formula; symmetry; system; functional; result
V8Mo3WNi4; I4/mmm; -; HSE06 hybrid DFT; density of electronic states g(E) within roughly 0.4 eV on either side of the Fermi level 0.838 states/eV per atom
Mo2Mn2VCo; C2/m; -; LDA (VWN); density of electronic states g(E) within roughly 0.4 eV on either side of the Fermi level 1.239 states/eV per atom
Hf3Te (hafnium telluride); P1, #1; S replacing Te, sublattice concentration 1/8; HSE06 hybrid DFT; density of electronic states g(E) within roughly 0.4 eV on either side of the Fermi level 0.471 states/eV per atom
Ti-Ta-W compound Ti5Ta5W2; C2/m, #12; Nb replacing Ta (site 1 of 3), sublattice concentration 1/15; vdW-DF3-opt2; density of electronic states g(E) within roughly 0.4 eV on either side of the Fermi level 1.375 states/eV per atom
Si6C5Ge; Pm; B substituting for C (site 3 of 5), 1 in 10; DFT-LDA; density of electronic states g(E) within roughly 0.4 eV on either side of the Fermi level 0.051 states/eV per atom
Ca3Pd9B2Ge; P-3, #147; -; HSE03; density of electronic states g(E) within roughly 0.4 eV on either side of the Fermi level 0.291 states/eV per atom
LaPd4Se2 (lanthanum palladium selenide); P42/mnm, #136; -; DFT (PBEsol); density of electronic states g(E) within roughly 0.4 eV on either side of the Fermi level 0.490 states/eV per atom
hexagonal Ti5Si3; -; Sb replacing Ti (15-fold site), sublattice concentration 1/20; DFT (PBEsol); density of electronic states g(E) within roughly 0.4 eV on either side of the Fermi level 0.775 states/eV per atom
Ba2PdAu3Zn4; P-4m2; -; HSE06 hybrid DFT; density of electronic states g(E) within roughly 0.4 eV on either side of the Fermi level 0.392 states/eV per atom
ordered Ba0.5Sr0.5Cd2; F-43m, #216; -; rMS-RPBEl; density of electronic states g(E) within roughly 0.4 eV on either side of the Fermi level 0.672 states/eV per atom
Rh-Ni-Cu-Al compound RhNiCu2Al4; C2, #5; Pt replacing Ni, sublattice concentration 1/4; OFR2; density of electronic states g(E) within roughly 0.4 eV on either side of the Fermi level 0.314 states/eV per atom
MnPd5As (manganese palladium arsenide); P4/mmm, #123; neutral Mn self-interstitial, supercell of 28 atoms; AM05; "density of electronic states g(E) within roughly 0.4 eV on either side of the Fermi level 0.322 states/eV per atom; near-E_F spin polarization 27.63 %; net magnetic moment of the simulation cell (spin only) 23.28 Bohr magnetons; maximum site-projected spin moment 3.995 Bohr magnetons"
Y-Pt-Cu compound Y2Pt3Cu; P63/mmc, #194; La replacing Y, sublattice concentration 1/12; HSEsol; density of electronic states g(E) within roughly 0.4 eV on either side of the Fermi level 0.313 states/eV per atom
Ta3AlC2 (tantalum aluminum carbide); P63/mmc, #194; Mo replacing Ta (3-fold site), sublattice concentration 1/24; r2SCAN meta-GGA; density of electronic states g(E) within roughly 0.4 eV on either side of the Fermi level 0.199 states/eV per atom
NbO; Pm-3m; In substituting for Nb, 1 in 12; r2SCAN meta-GGA; density of electronic states g(E) within roughly 0.4 eV on either side of the Fermi level 0.322 states/eV per atom
W-Ru-Ir compound W2Ru3Ir3; P-6m2, #187; Hf replacing W (site 1 of 2), sublattice concentration 1/6; HISS; density of electronic states g(E) within roughly 0.4 eV on either side of the Fermi level 0.311 states/eV per atom